Simulation summary

NaUI4Cl2 (C2, monoclinic) / r2SCAN+U / formation energy -1.3 eV per atom
LaFe2Si2 (I4/mmm) / r2SCAN / formation energy -0.5 eV per atom
Ce5Al (P6/mmm) / r2SCAN / formation energy -0.1 eV per atom
K2Tl3NpO6 (C2/m) / r2SCAN / formation energy -1.8 eV per atom
CaRhGe2 (Cmcm, orthorhombic) / r2SCAN / formation energy -0.7 eV per atom
KLuTe2 (P63/mmc, hexagonal) / r2SCAN+rVV10 / formation energy -1.6 eV per atom
LiPdPtGa (I-4m2) / r2SCAN / formation energy -0.8 eV per atom
Cs2TlIrI6 (Fm-3m, cubic) / r2SCAN+rVV10 / formation energy -0.9 eV per atom
C22H18Ag4N4O8 (P-1, triclinic) / r2SCAN+rVV10 / formation energy -0.3 eV per atom
VRh2Pt (Amm2) / r2SCAN / formation energy -0.5 eV per atom
Zn2(O2)F4 (C2/m, monoclinic) / r2SCAN+rVV10 / formation energy -1.9 eV per atom
NiFeF4 (Pnc2) / r2SCAN+U / formation energy -2.4 eV per atom
Cs2Cu3CoF12 (C2/m, monoclinic) / r2SCAN+U / formation energy -2.2 eV per atom
Ca3Au2Ge4 (C2/m, monoclinic) / r2SCAN / formation energy -0.7 eV per atom
CsLiCdP2O7 (Pmc21) / r2SCAN / formation energy -2.3 eV per atom
Ho3CuSiSe7 (P63, hexagonal) / r2SCAN / formation energy -1.5 eV per atom
BaCu2Zn2 (C2/c, monoclinic) / r2SCAN / formation energy -0.1 eV per atom
LaYIn4 (F-43m, cubic) / r2SCAN / formation energy -0.5 eV per atom
Nb6VW (Amm2, orthorhombic) / r2SCAN / formation energy 0.0 eV per atom
Mg2Pd5Si3 (Cmc21, orthorhombic) / r2SCAN / formation energy -0.6 eV per atom
Ag2In6Sn (C2/m, monoclinic) / r2SCAN / formation energy 0.0 eV per atom
SrPtSn4 (Cmcm, orthorhombic) / r2SCAN / formation energy -0.5 eV per atom
Cu2InCrO4 (P-3m1, trigonal) / r2SCAN+U / formation energy -1.5 eV per atom
La4Pd12In (Im-3m, cubic) / r2SCAN / formation energy -0.8 eV per atom